Calculated properties

At the rev-vdW-DF2 level, CH3CHCH2 adsorbed on the Ru(10-15) surface (remark: this method missed its lab check on binding energies) shows a harmonic free energy of adsorption at 10 Pa (200 °C) of -0.58 eV, a harmonic free energy of adsorption at 10 Pa (300 °C) of -0.32 eV and a harmonic free energy of adsorption at 10 Pa (400 °C) of -0.07 eV.

At the DD-PBE0 on HSE06 geometries level, hydrogen in an interstitial position (H(i)) in cubic GaAs (charge 0, spin 1/2, about C3v symmetry, nucleus: As with 4 Ga at 2.44 to 2.45 Å, 8.54 Å from the atom with the most spin, mean of 3 alike) (remark: this charge is never the stable one) shows a quadrupole coupling eQVzz/h of ⁷⁵As of -7.46 MHz and a net spin on the atom (in its Voronoi cell) of 0.011 electrons.

According to PBEsol ΔSCF on r2SCAN+rVV10 geometries, an N atom (in C5H16NSi2; bonded to H and 2 Si, and to W of the surface) of reacted SiMe3(NHSiMe3) (split into C5H16NSi2 (on W) and CH3 (on W)) on bare W(110) (coverage 0.88 per nm²) (remark: not checked against measurements; other products may be lower) has a core-level N 1s binding-energy shift (relative to N bonded to H and 2 Si in gaseous SiMe3(NHSiMe3), after adding the adsorbate-free surface's work function) of 0.09 eV.

According to optB88-vdW on rev-vdW-DF2 geometries, an ordered monolayer of the thiol C12H26S (R-SH → RS* + ½ H2, R = dodecyl) on Au(111) (clean surface) (4.58 molecules per nm², 1 per cell) (remark: this kind of calculation missed its lab check; without the metal adatoms that real thiolates bind; such changes were mostly too negative; noisy by about 0.05 eV; without the herringbone reconstruction) has a change in work function on coating of -1.39 eV.

At the HSE06 level, a-In-Ga-Zn-O (In:Ga:Zn = 3:1:2) containing an H_i defect (mean over 3 sites with 2 In around the site, Fermi level at the conduction band minimum, against ½H2) (remark: a learned potential made the glass; not checked against measurements) shows a formation energy (charge -1, counting only the hydride at -1) of 0.99 eV.

According to PBE0-D3(BJ), the gas-phase reaction BiH2(OSiMe3) → BiH + SiMe3(OH) (remark: not checked against measurements; spin-orbit coupling is treated only roughly) has a reaction enthalpy at 298 K of 9.8 kJ/mol and a reaction entropy at 298 K and 1 bar of 137 J/(mol K).

At the harmonic transition-state theory on optB88-vdW//rev-vdW-DF2 level, the reaction CH3CH(CH3)NC(CH3)NC(CH2)CH2* → CH3CH(CH2)NC(CH3)NC(CH2)CH2* + H* on Cu(111) (remark: the same calculation in rev-vdW-DF2 missed its lab check on barriers) shows a log10 of the forward rate constant in s⁻¹ (200 °C) of -1.5, a log10 of the forward rate constant in s⁻¹ (300 °C) of 1.0, a log10 of the forward rate constant in s⁻¹ (400 °C) of 2.7 and a log10 of the backward rate constant in s⁻¹ (300 °C, per site at unit coverages) of 7.1.

According to r2SCAN+rVV10, a SrTiO3/SrZrO3 superlattice (perovskite structure, (111) orientation) (2 and 2 cation planes in turn, stress-free) (remark: not checked against measurements) has an energy relative to 0.5 perovskite SrTiO3 + 0.5 perovskite SrZrO3 of 93.2 meV per formula unit.

At the r2SCAN+rVV10 level, wurtzite Ga0.75Sc0.25N with 2.08% La on the cation sublattice (stress-free, one quasi-random Ga35Sc12LaN48 cell) shows an effective coordination number of Ga of 4.0, a mean bond length of Ga of 1.958 Å, an effective coordination number of Sc of 4.0, a mean bond length of Sc of 2.078 Å, an effective coordination number of La of 4.0 and a mean bond length of La of 2.318 Å.

At the r2SCAN+rVV10 level, the band of the twist of SiH2 bonded to C and Si (one mode per cell) at the reacting site after the step Si2H6(g) → Si2H5* + H* (at the two atoms of one dimer (bare Si and bare C)) on clean Si(001)-2×1 (2.4 nm² cell) (remark: not checked against measurements; this method's intensities are noisy on Si and Ge, and weak ones by twofold or more; the product may have lower forms) shows an infrared intensity (per cell, field normal to the surface) of 0.5 km/mol.

At the r2SCAN+rVV10 level, the band of the N-H stretch of weakly hydrogen-bonded NH bonded to two Si (one mode per cell) at the reacting site before the step N-H* + Hf(NEtMe)4 → N-Hf(NEtMe)3* + HNEtMe on NH2/NH-terminated β-Si3N4(0001) (6.0 NH2 nm⁻², 6.0 NH nm⁻²) (1.5 nm² cell) (remark: such values missed their lab check in r2SCAN+rVV10; rough for a hydrogen-bonded group) shows an anharmonic wavenumber (Morse estimate) of 3222 cm-1.

According to HSE06 (partly with r2SCAN force constants) + T-matrix and Boltzmann transport, a selenium substitutional on oxygen (SeO) in alpha-Al2O3 (neutral, 1e20 defects/cm³) (remark: the same calculation in r2SCAN missed its lab check) has a lattice thermal conductivity at 300 K (perpendicular to c) of 26.5 W/(m K) and a lattice thermal conductivity at 300 K (along c) of 27.2 W/(m K).

At the ωB97M-V/SMD//B3LYP-D4 with no outer waters and a literature proton hydration energy level, the dissociation of [Mn(NH3)(H2O)5]³⁺ into [Mn(NH3)(OH)(H2O)4]²⁺ and H⁺ in water (remark: this method missed its lab check; the method's mean absolute error on like measurements is 4.1 log units) shows a pKa at 25 °C of -9.6 and a standard Gibbs energy of reaction at 25 °C of -54.6 kJ/mol.

At the non-spin-polarized r2SCAN+rVV10//rev-vdW-DF2 in VASP level, the reaction H2* + Cl* → HCl* + H* on β-Mo2N(001) (remark: the same calculation in rev-vdW-DF2 missed its lab check; these minima needn't be the lowest) shows a forward barrier from the local minimum just before the transition state of 1.877 eV and a reverse barrier from the local minimum just after the transition state of 0.030 eV.

According to r2SCAN-D4//ωB97X-D3(BJ), Cl atom loss from gaseous ScCl3(AsH3) to form ScCl2(AsH3) (remark: not checked against measurements) has a bond dissociation energy at 0 K of 5.32 eV.

According to HSE06 on r2SCAN+rVV10 geometries, rutile TiO2 with 3 substitutional Ga_Ti and 1 interstitial Ga in 16 formula units (lowest arrangement found, stress-free, space group P1) (remark: not checked against measurements; the rutile cell can't hold a distortion that may lower it) has a calculated band gap of 3.84 eV.